HSE gives tetragonal Ag2 Mg1 Se4 Sn1 (P$\bar{4}$2m) a calculated least direct gap of 0.92 eV.
r2SCAN+rVV10 gives Cs3In2Sb2 (Immm) a volume of 44.4 Å³ per atom.
r2SCAN+U predicts that NaFe2Mo3O12 (P-1) has a density of 3.89 g/cm³ and an energy above competing phases of 5 meV/atom.
phonons alone in r2SCAN, at 300 K gives orthorhombic B1 N1 Zr3 (Cmcm) a mean free path of electrons at 300 K in r2SCAN, with any correction for spin-orbit coupling of 3.3 nm and a phonon-limited resistivity at 300 K of 59.66 μΩ cm.